Calculated properties

Compound	Symmetry	Theory	E_f [eV per atom]	observed
NaInSe2	R-3m	r2SCAN+rVV10	-1.01	-
NiSn	Pmmn	DFT (r2SCAN)	0.00	NiSn (phase not stated): formation enthalpy -62.7 kJ/mol (298 K)